First-principles data

With r²SCAN + one-dimensional multiphonon theory with HSE06 coupling, we obtain for As on N's site next to interstitial N in wurtzite GaN (P63mc) (net spin 1 μB at charge +2 and 0 μB at charge +1) (remark: it has rearranged away from the named sites; one charge is never the lowest (negative U); the pair isn't bound at some charges; such values missed their lab check badly, and real capture can be far faster) a direct multiphonon capture cross-section at 300 K (hole capture at charge +1) of 3.9e-18 cm².
With DD-r²SCAN + one-dimensional multiphonon theory with HSE06 coupling, we obtain for the Sr-Li pair (Sr$_\text{Hf}$–Li$_\text{i}$) in m-HfO$_{2}$ (spin state with total moment 1 μB for defect charge +2 and 0 μB for defect charge +1) (remark: the host also self-traps holes; from an extrapolated curve; such values missed their lab check badly, and real capture can be far faster) a direct multiphonon capture cross-section at 300 K (hole capture at charge +1) of 1.5e-17 cm².